Calculations on a shorted FeCAP made of (001)-oriented Pca21 Hf₀.₅Zr₀.₅O₂ and W(110) electrodes (8 cation planes thick, ordered alloy, bcc W strained to fit the film, abrupt single-domain model, polarization counted from cubic fluorite, with Nb in place of all the outermost cations and 1/2 O added for each outermost cation at its top interface) with PBEsol with a finer k-mesh on r2SCAN+rVV10 geometries (remark: not checked against measurements) yield an energy difference between polarization states (up minus down) of -0.59 J m⁻².
With PBEsol with a finer k-mesh on r2SCAN+rVV10 geometries, we obtain for a shorted capacitor of polar (Pca21) Hf0.5Zr0.5O2 (001) on W(110) and under Mo(110) (8 cation planes thick, ordered alloy, bcc W and bcc Mo strained to fit the film, abrupt single-domain model, polarization counted from cubic fluorite) (remark: not checked against measurements) an energy difference between polarization states (up minus down) of 0.15 J m⁻².
With LDA on r2SCAN+rVV10 geometries, we obtain for a short-circuited Pt(001)/PbTiO₃(001)/Pt(001) capacitor with a tetragonal P4mm film (17 cation planes thick, ending in TiO2, fcc Pt strained to fit the film, abrupt single-domain model, with Hf in place of all the outermost cations at its top interface) (remark: not checked against measurements) an energy difference between polarization states (up minus down) of -0.72 J m⁻².
With spin-polarized r2SCAN+rVV10 on geometries relaxed without spin, we obtain for a zero-bias junction of FE Hf₀.₅Zr₀.₅O₂(001) (Pca2_1) with Ti-terminated TiN(111) on both sides (8 cation planes thick, ordered alloy, rock-salt TiN strained to fit the film, abrupt single-domain model, polarization counted from cubic fluorite, with 1/6 O removed for each outermost cation at its top interface) (remark: not checked against measurements) an energy difference between polarization states (up minus down) of 0.13 J m⁻².